Simulation summary

## seventh transition state in the aqueous oxidation of the Cd-Te bond of Cd(OH)(H2O)2-TeH (a cluster model of CdTe) by H2O2, 3 further explicit waters, etchant at 1 mol/L, multistep oxidation; at this point: Cd-O forms and Cd-Te breaks
ωB97M-V/SMD//B3LYP-D4 results
Cd-Te Wiberg bond order (bond to the leaving group): 0.23
intrinsic atomic orbital charge on the central Cd: 1.50 e
intrinsic atomic orbital charge on the leaving Te: 0.57 e
Cd-O Wiberg bond order (forming bond): 0.06

## INT-2 in the Br<sub>2</sub>-driven aqueous oxidation of the Cd-Te bond of Cd(OH)(H<sub>2</sub>O)<sub>2</sub>-TeH representing CdTe, 3 further explicit waters, etchant at 1 mol/L, multistep oxidation; at this point: with the bond whole and no new group other than water on the metal after the oxidant has split
ωB97M-V/SMD//B3LYP-D4 results
Cd-Te Wiberg bond order (bond to the leaving group): 0.16
intrinsic atomic orbital charge on the central Cd: 1.52 e
intrinsic atomic orbital charge on the leaving Te: 0.38 e